When Pb2Zn2S3Se (R-3m, no. 166) is calculated with PBEsol, the N(E) within ~0.2 eV of E_F is 0.056 states/eV per atom.
We ran r2SCAN on Cu7Si (Fm-3m) (+1% uniaxial strain along [110]) and found that its N(E) within ~0.2 eV of E_F is 0.255 states/eV per atom, its E_strained − E_unstrained is 0.604 meV per atom and its uniaxial stress σ (positive in tension) is 1.626 GPa.
When Y2ZnIn (P4/mmm, no. 123) is calculated with PBEsol, the N(E) within ~0.2 eV of E_F is 0.727 states/eV per atom, the average v_F is 3.096 10⁵ m/s, the Voigt–Reuss–Hill shear modulus is 36.33 GPa, the E_Hill is 92.25 GPa, the C11 is 94.01 GPa and the C12 is 50.03 GPa.
We ran r2SCAN on Ta3Au (Cmmm) and found that its N(E) within ~0.2 eV of E_F is 0.802 states/eV per atom, its average v_F is 4.079 10⁵ m/s, its Voigt–Reuss–Hill shear modulus is 58.28 GPa, its E_Hill is 159.6 GPa, its isotropic Poisson ratio (VRH) is 0.369 and its polycrystalline longitudinal sound velocity is 4.034 km/s.
We ran r2SCAN on BaPtInSn2 (Imm2) (+0.8% biaxial strain in the (001) plane) and found that its N(E) within ~0.2 eV of E_F is 0.405 states/eV per atom, its E_strained − E_unstrained is 1.000 meV per atom and its average in-plane stress (tensile positive) is 0.729 GPa.
We ran AM05 on Hf4GaPC2 (P-6m2, no. 187) and found that its N(E) within ~0.2 eV of E_F is 0.376 states/eV per atom.
When Hf2SnN (R3m, no. 160) is calculated with PBEsol, the N(E) within ~0.2 eV of E_F is 0.354 states/eV per atom, the average v_F is 6.773 10⁵ m/s, the Voigt–Reuss–Hill shear modulus is 86.12 GPa, the E_Hill is 219.6 GPa, the C11 is 269.2 GPa and the C12 is 100.0 GPa.
When TiCoAgCu (P4mm, no. 99) (pressure: 4 GPa) is calculated with HSEsol, the N(E) within ~0.2 eV of E_F is 0.699 states/eV per atom and the average v_F is 2.724 10⁵ m/s.
We ran vdW-DF3-opt2 on TiNi2 (Cmcm) (+1% uniaxial strain along [010]) (remark: doubtful: the average over energy may be far from the value at the Fermi level itself, and can even change the other way) and found that its N(E) within ~0.2 eV of E_F is 0.889 states/eV per atom.
When 1T-PdSe2 (P-3m1) (at 10 GPa) is calculated with PBEsol, the N(E) within ~0.2 eV of E_F is 0.419 states/eV per atom and the average v_F is 6.255 10⁵ m/s.
When LaZn2GaAl (Imm2, no. 44) is calculated with PBEsol+SOC, the N(E) within ~0.2 eV of E_F is 0.288 states/eV per atom.
We ran HSE12s+SOC on AlGeSb (P-3m1, no. 164) and found that its N(E) within ~0.2 eV of E_F is 0.033 states/eV per atom.